DFT results

Formula, Symmetry, Case, Theory, Remark, Result
bixbyite In₂O₃, "Ia3̄, No. 206", "manganese on the indium site (Mn_In), In site in a shell of 6 O, mean radius 2.19 Å, charge states +1 and 0 with net moments of 3 μB and 4 μB respectively, the +1 state being metastable", r2SCAN, "the host also self-traps holes; from an extrapolated curve; such barriers missed their lab check, and real ones can be far lower", classical capture barrier from the configuration-coordinate curves (hole capture at charge 0) 0.03 eV; Marcus capture barrier (hole capture at charge 0) 0.02 eV
amorphous ZrSiO₄ network, -, "reaction Si-O + NH3 → Si-NH2 + H-O of one molecule with one Si-O bond, one representative site: d(Si–O) = 1.64 Å, attacked Si neighbors 4 O, leaving O neighbors 1 Si + 2 Zr, ∠Si–O–X = 113°, 132° from this bond", rev-vdW-DF2 on r2SCAN+rVV10 geometries, not checked against measurements; a learned potential made the glass; other bonds change too; the search is unsure in glasses with a metal, energy of the molecule beside the bond before it reacts (relative to the free gas and the empty glass) -1.06 eV
MoO2I adsorbed on Mo(111), -, -, detailed balance with unit sticking on r2SCAN+rVV10//rev-vdW-DF2, "the same calculation in rev-vdW-DF2 missed its lab check on binding energies; a pose with a barely broken bond is lower; some starts fell apart, so it may be short-lived", log10 of the desorption rate constant in s⁻¹ (200 °C) -61.1; log10 of the desorption rate constant in s⁻¹ (300 °C) -47.1; log10 of the desorption rate constant in s⁻¹ (400 °C) -37.3
2H-WSe2, P63/mmc, "N on Se's site next to Re on W's site, 2H polytype, at the measured lattice, charge 0, atom: Re with 1 N at 2.03 Å and 5 Se at 2.51 to 2.53 Å, part of the defect", HSE06 ΔSCF on r2SCAN geometries, "such values missed their lab check, which had only other elements; the frozen core may make Re's shifts too large", core-level Re 4f binding-energy shift (relative to Re on W's site at charge +1) -0.23 eV